Task: estimate the r2SCAN result for V$_{2}$CoRhGe$_{2}$ in Pm, #6.
Answer: mean Bader atomic volume of vanadium 10.5 Å^3, mean Bader atomic volume of cobalt 14.1 Å^3, mean Bader atomic volume of rhodium 19.3 Å^3 and mean Bader atomic volume of germanium 17.1 Å^3

Task: estimate the r2SCAN result for PuRu3C in Pm-3m.
Answer: largest spin magnetic moment in an atom-centered sphere 4.21 μB

Q: What does r2SCAN+rVV10 give for PuNBr in P4/nmm, #129?
A: The magnetic moment is 1.3 μ_B/atom.

Task: estimate the r2SCAN result for Ba$_{3}$YZr$_{2}$O$_{9}$ in P-3m1, #164.
Answer: N(E$_{F}$) 0.38 per eV per atom